Computed values

| Crystal | Case | Functional | Remark | Result |
|---|---|---|---|---|
| amorphous ZrO2 on amorphous Al2O3 | O vacancy (charge 0; 0.5 Å into the amorphous Al2O3 from the interface; nearest its centre are Al at 1.6 Å, Zr at 1.8 Å and O at 2.2 Å) in a stack | PBEsol on HSE06 geometries | atoms' shifts narrowly missed their lab check; one small model of the interface | defect-induced initial-state Al 2p core-level shift for one atom 1.6 Å from the defect center -0.46 eV; defect-induced initial-state Zr 3d core-level shift for one atom 1.8 Å from the defect center -0.27 eV; defect-induced initial-state O 1s core-level shift for one atom 2.2 Å from the defect center 0.21 eV; defect-induced initial-state Al 2p core-level shift for one atom 2.4 Å from the defect center -0.34 eV; defect-induced initial-state O 1s core-level shift for one atom 2.6 Å from the defect center 0.21 eV; defect-induced initial-state O 1s core-level shift for one atom 2.7 Å from the defect center -0.01 eV |
| Al2O3 on As-terminated GaAs(001) | As dangling bond (backed by two Ga) (charge -1; 0.5 Å into the GaAs from the interface; nearest its centre are As at 0.0 Å, Ga at 2.4 Å and Ga at 2.5 Å) in a stack | PBEsol on HSE06 geometries | atoms' shifts narrowly missed their lab check; one small model of the interface | defect-induced initial-state Al 2p core-level shift for one atom 3.5 Å from the defect center -0.24 eV; defect-induced initial-state O 1s core-level shift for one atom 3.6 Å from the defect center -0.38 eV; defect-induced initial-state Al 2p core-level shift for one atom 3.7 Å from the defect center -0.33 eV; defect-induced initial-state As 3d core-level shift for one atom 3.8 Å from the defect center -0.26 eV; defect-induced initial-state O 1s core-level shift for one atom 3.8 Å from the defect center -0.27 eV; defect-induced initial-state Al 2p core-level shift for one atom 3.9 Å from the defect center -0.40 eV |
| fully strained Al$_{0.25}$Ga$_{0.75}$N on (0001) GaN | interstitial H (charge -1; 2.3 Å into the GaN from the interface at the N face (000-1) of GaN; nearest its centre are H at 0.0 Å, Ga at 1.8 Å and Ga at 1.8 Å) in a stack | PBEsol on HSE06 geometries | atoms' shifts narrowly missed their lab check; one small model of the interface; the alloy is an ordered stand-in | defect-induced initial-state Al 2p core-level shift for one atom 3.8 Å from the defect center -0.44 eV; initial-state contribution to the defect-induced Ga 2p binding-energy shift ΔE$_B$, averaged over 2 atoms at a distance of 3.8 Å from the defect center -0.40 eV |
| (001)Si/Al$_2$O$_3$ structure | O vacancy (charge +2; 6.7 Å into the amorphous Al2O3 from the interface; nearest its centre are Al at 2.2 Å, O at 2.3 Å and O at 2.5 Å) in a stack | PBEsol on HSE06 geometries | atoms' shifts narrowly missed their lab check; one small model of the interface; includes a wider rearrangement of the stack; atoms move off their sites | defect-induced initial-state Al 2p core-level shift for one atom 2.2 Å from the defect center 1.70 eV; defect-induced initial-state O 1s core-level shift for one atom 2.3 Å from the defect center 0.58 eV; defect-induced initial-state O 1s core-level shift for one atom 2.5 Å from the defect center 0.79 eV; defect-induced initial-state O 1s core-level shift for one atom 2.6 Å from the defect center 1.14 eV; defect-induced initial-state Al 2p core-level shift for one atom 2.7 Å from the defect center 0.84 eV; defect-induced O 1s core-level binding energy shift (initial-state approximation, single atom at 2.7 Å from the defect centre, lower-valued of 2 groups there) 0.80 eV |